DFT results

- monoclinic Mg2Br3Cl (No. 8): PW91 (remark: doubtful: it includes the strain energy of another functional's geometry) formation energy referenced to the P-3m1 phases of MgBr2 and MgCl2 4.419 meV per atom